First-principles data

| Formula | Space group | Method | Result |
|---|---|---|---|
| Fe9 Ge2 Zn1 | I4/mmm | r²SCAN | mean Bader charge (Fe) 0.10 e; mean Bader charge (Zn) -0.08 e; mean Bader charge (Ge) -0.41 e |
| TcH3C2O2Cl2 | P-1 | HSE | calculated band gap 3.0 eV |
| YbAlB4 | Pbam | r²SCAN | mean interband ε2 from 800 to 2500 nm 30 |
| Ag6 In1 Sb1 | P-6m2 | r²SCAN | states at the Fermi level per eV per atom of its element (Ag 4d) 0.041; states at the Fermi level per eV per atom of its element (In 5s) 0.065; states at the Fermi level per eV per atom of its element (In 5p) 0.58; states at the Fermi level per eV per atom of its element (Sb 5s) 0.048; states at the Fermi level per eV per atom of its element (Sb 5p) 0.42 |
| Ag4 Au4 Sb1 | I4/mmm | r²SCAN | mean Bader charge (Ag) 0.17 e; mean Bader charge (Au) -0.24 e; mean Bader charge (Sb) 0.29 e |
| Ba2PdCu3Sb4 | P-4m2 | r²SCAN | plasma frequency 4.18 eV; rms Fermi velocity 6.39 ×10⁵ m/s; resistivity times mean free path 19.6 ×10⁻¹⁶ Ω m²; lowest plasma frequency 2.54 eV; highest plasma frequency 4.79 eV; resistivity times mean free path along best axis 15.3 ×10⁻¹⁶ Ω m² |
| Sc2ZrNiIr2Al3 | Amm2 | r²SCAN | electrons per atom (filled shells, Sc 3d) 1.8; band centre from the Fermi level (filled shells, Sc 3d) -2.45 eV; electrons per atom (filled shells, Zr 4d) 3.0; band centre from the Fermi level (filled shells, Zr 4d) -2.79 eV; electrons per atom (filled shells, Ni 3d) 8.9; band centre from the Fermi level (filled shells, Ni 3d) -2.25 eV |
| C16H10BrNO3 | P-1 | r2SCAN+rVV10 | mean electron effective mass 2.50 electron masses |